Simulation summary

Task: estimate the hybrid DFT (HSE06) result for NaInSe₂ [C2] (on the lattice of NaInS2).
Answer: calculated band gap E_g 2.29 eV

Task: estimate the HSE06+BSE result for wurtzite BeO.
Answer: binding energy of the lowest Q = 0 exciton 0.651 eV, energy of the first bright exciton 8.882 eV and 589 nm refractive index with excitonic contributions included 1.767
Experiment gives it an exciton binding energy of 175 meV (wurtzite) and a refractive index of 1.716 (powder, fired at 1300 C).

Q: What does r2SCAN+rVV10 give for Na2Ag2TiSe4 [C222]?
A: The hole eff. mass (directional harmonic avg.) is 0.654 m_e.

Task: estimate the DFT (PBEsol) result for Sr₂Mg₃CdIn₂Sn₂ [C2].
Answer: E_f -0.41 eV per atom

Q: What does SevenNet-l3i5 (machine-learned potential) give for CsWBr₆ [R3̄m] (+4.5% biaxial strain in the (0001) plane, other dimensions held)?
A: The strain-induced change in total energy is 3.359 meV atom⁻¹ and the average in-plane stress (tensile positive) is 0.249 GPa.

Task: estimate the DFT (r2SCAN) result for PbCaF₄ [P4/mmm].
Answer: volume per atom 15.4 Å³ per atom

Q: What does OFR2 give for Ag₂Zn₂TeO₆ [C2/m] (at 16 GPa) (remark: doubtful: the gap is so narrow that the bands may be crossed or inverted)?
A: The calculated band gap E_g is 0.12 eV.

Task: estimate the hybrid DFT (HSE06) result for NiRh₂ [I4/mmm].
Answer: softest optical mode frequency at q = 0 (negative if unstable) 150.7 1/cm

Q: What does HSE12 give for WGe [P2₁3]?
A: The volume per atom is 15.2 Å³ per atom.

Q: What does DFT (r2SCAN) give for Mg₄Bi₂AsPO₁₂ [Amm2] (at 6 GPa) (remark: doubtful: two programs disagree under PBEsol)?
A: The shortest As nearest-neighbour distance is 1.655 Å.

Q: What does WC give for Mg₂HfTiN₄ [P2/m] (+0.5% uniaxial strain along [001])?
A: The calculated band gap E_g is 0.59 eV.

Q: What does BLYP+D3 give for Rb₂Li₂OBr₂ [I4/mmm] (remark: without LO-TO splitting)?
A: The highest optical phonon frequency at Γ is 403 1/cm.

Task: estimate the DFT (r2SCAN) result for ZrHfGe₂O₈ [Immm] (at 5 GPa).
Answer: softest optical mode frequency at q = 0 (negative if unstable) -49.15 1/cm

Q: What does PET-OMAD-S (machine-learned potential) give for TaSi₃Ge₄ [R3m]?
A: The elastic constant C44 is 22.09 GPa, the Hill-averaged Poisson ratio is 0.339, the aggregate compressional wave velocity V_P is 4.708 km/s, the polycrystalline shear wave velocity is 2.325 km/s and the Debye characteristic temperature from elastic data is 278.4 K.

Task: estimate the DFT-LDA result for Cd₂SnGeAs₄ [I4̄].
Answer: volume per atom 25.9 Å³ per atom

Q: What does MS-B86bl give for CrNi4 [I4/m]?
A: The electronic DOS in a window of about ±0.4 eV centered on the Fermi energy is 1.298 states/eV per atom.